DFT results

harmonic transition-state theory on rev-vdW-DF2 run on reaction MoCp2* → Mo(Cp)* + (Cp)* on Mo(111) (remark: this method missed its lab check on barriers) finished: log10 of the forward rate coefficient in s⁻¹ at 200 °C = 8.2, log10 of the forward rate coefficient in s⁻¹ at 300 °C = 9.1, log10 of the forward rate coefficient in s⁻¹ at 400 °C = 9.7, log10 of the reverse rate constant in s⁻¹ at 300 °C, per site at unit coverages = 3.3
harmonic transition-state theory on RPBE//rev-vdW-DF2 run on AlHF(a) → AlH(a) + F(a) on the Rh(111) facet (remark: a bond is so stretched that an adsorbate may be little more than its pieces) finished: log10 of the forward rate coefficient in s⁻¹ at 200 °C = -13.3, log10 of the forward rate coefficient in s⁻¹ at 300 °C = -8.7, log10 of the forward rate coefficient in s⁻¹ at 400 °C = -5.5
harmonic transition-state theory on r2SCAN+rVV10//rev-vdW-DF2 run on reaction Ru(EtCp)(dmpd)* → Ru(dmpd)* + (EtCp)* on Ru(0001), dmpd: 2,4-dimethylpentadienyl (remark: the same calculation in rev-vdW-DF2 missed its lab check on barriers; an adsorbed state has a lower form, perhaps behind a barrier; a lower path, on which other bonds change too, may exist; DFT didn't follow the whole path; the saddle is mainly another motion than the bond's breaking) finished: log10 of the forward rate coefficient in s⁻¹ at 200 °C = 2.5, log10 of the forward rate coefficient in s⁻¹ at 300 °C = 4.2, log10 of the forward rate coefficient in s⁻¹ at 400 °C = 5.4
harmonic transition-state theory on optB88-vdW//rev-vdW-DF2 run on reaction Ti(cyclo[CCHCHCHCH])* → Ti* + cyclo[CCHCHCHCH]* on Si-terminated C54-TiSi2(111) (remark: the same calculation in rev-vdW-DF2 missed its lab check on barriers) finished: log10 of the forward rate coefficient in s⁻¹ at 200 °C = -10.0, log10 of the forward rate coefficient in s⁻¹ at 300 °C = -5.8, log10 of the forward rate coefficient in s⁻¹ at 400 °C = -2.9
harmonic transition-state theory on rev-vdW-DF2 run on HN(CH3)2(a) → CH3NHCH2(a) + H(a) on the Ir(111) facet (remark: this method missed its lab check on barriers) finished: log10 of the forward rate coefficient in s⁻¹ at 200 °C = 5.7, log10 of the forward rate coefficient in s⁻¹ at 300 °C = 6.9, log10 of the forward rate coefficient in s⁻¹ at 400 °C = 7.8, log10 of the reverse rate constant in s⁻¹ at 300 °C, per site at unit coverages = 4.1, log10 of the reactive sticking probability at 300 °C = 0.0
harmonic transition-state theory on rev-vdW-DF2 run on elementary step ScI* → Sc* + I* on the (111) surface of Al3Sc with mixed Al/Sc termination (remark: this method missed its lab check on barriers; no saddle was found on the path) finished: log10 of the forward rate coefficient in s⁻¹ at 200 °C = 3.9, log10 of the forward rate coefficient in s⁻¹ at 300 °C = 5.6, log10 of the forward rate coefficient in s⁻¹ at 400 °C = 6.8, log10 of the reverse rate constant in s⁻¹ at 300 °C, per site at unit coverages = 12.8
harmonic transition-state theory on rev-vdW-DF2 run on reaction MoCl* + H* → Mo* + HCl* on Si-terminated hexagonal MoSi2(10-11) (remark: this method missed its lab check on barriers; the saddle is mainly another motion than the bond's breaking) finished: log10 of the site-normalized forward rate constant in s⁻¹ at unit coverages, 200 °C = -11.0, log10 of the site-normalized forward rate constant in s⁻¹ at unit coverages, 300 °C = -6.6, log10 of the site-normalized forward rate constant in s⁻¹ at unit coverages, 400 °C = -3.4, log10 of the reverse rate constant in s⁻¹ at 300 °C, per site at unit coverages = 11.6
harmonic transition-state theory on optB88-vdW//rev-vdW-DF2 run on Cl atom transfer from adsorbed AlClF2 to the Al-terminated Al3Ta(110) surface, leaving AlF2* (remark: the same calculation in rev-vdW-DF2 missed its lab check on barriers) finished: log10 of the forward rate coefficient in s⁻¹ at 200 °C = 5.0, log10 of the forward rate coefficient in s⁻¹ at 300 °C = 6.4, log10 of the forward rate coefficient in s⁻¹ at 400 °C = 7.4, log10 of the reverse rate constant in s⁻¹ at 300 °C, per site at unit coverages = 12.0, log10 of the reactive sticking probability at 300 °C = 0.0
harmonic transition-state theory on RPBE//rev-vdW-DF2 run on the reaction HCN* → CN* + H* on Co(0001) finished: log10 of the forward rate coefficient in s⁻¹ at 200 °C = 4.8, log10 of the forward rate coefficient in s⁻¹ at 300 °C = 6.4, log10 of the forward rate coefficient in s⁻¹ at 400 °C = 7.5, log10 of the reverse rate constant in s⁻¹ at 300 °C, per site at unit coverages = 5.7, log10 of the reactive sticking probability at 300 °C = -1.9
harmonic transition-state theory on rev-vdW-DF2 run on dissociation of adsorbed SiI2N(CH3)2 into adsorbed N(CH3)2 and SiI2 on the Si-terminated (112) surface of tetragonal WSi2 (remark: this method missed its lab check on barriers) finished: log10 of the forward rate coefficient in s⁻¹ at 200 °C = 11.6, log10 of the forward rate coefficient in s⁻¹ at 300 °C = 11.9, log10 of the forward rate coefficient in s⁻¹ at 400 °C = 12.1
harmonic transition-state theory on r2SCAN+rVV10//rev-vdW-DF2 run on reaction CHC(O)CHO* + O* → CHC(O)CO* + OH* on the Cu(111) surface (remark: the same calculation in rev-vdW-DF2 missed its lab check on barriers) finished: log10 of the site-normalized forward rate constant in s⁻¹ at unit coverages, 200 °C = 4.4, log10 of the site-normalized forward rate constant in s⁻¹ at unit coverages, 300 °C = 5.9, log10 of the site-normalized forward rate constant in s⁻¹ at unit coverages, 400 °C = 7.0, log10 of the reverse rate constant in s⁻¹ at 300 °C, per site at unit coverages = 5.4
harmonic transition-state theory on RPBE//rev-vdW-DF2 run on reaction Ru(Me-amd)2(CO)2* → Ru(CH3NC(CH3)NCH2)(Me-amd)(CO)2* + H* on Al-terminated RuAl(100), Me-amd: N,N'-dimethylacetamidinate finished: log10 of the forward rate coefficient in s⁻¹ at 200 °C = -2.6, log10 of the forward rate coefficient in s⁻¹ at 300 °C = 0.1, log10 of the forward rate coefficient in s⁻¹ at 400 °C = 2.0, log10 of the reverse rate constant in s⁻¹ at 300 °C, per site at unit coverages = -12.4, log10 of the reactive sticking probability at 300 °C = -21.7
harmonic transition-state theory on optB88-vdW//rev-vdW-DF2 run on AlClI3* → AlClI2* + I* on Al/Ni-terminated NiAl(110) (remark: the same calculation in rev-vdW-DF2 missed its lab check on barriers; an adsorbate has partly split; the saddle has no imaginary mode on a rigid slab) finished: log10 of the forward rate coefficient in s⁻¹ at 200 °C = 12.4, log10 of the forward rate coefficient in s⁻¹ at 300 °C = 12.4, log10 of the forward rate coefficient in s⁻¹ at 400 °C = 12.3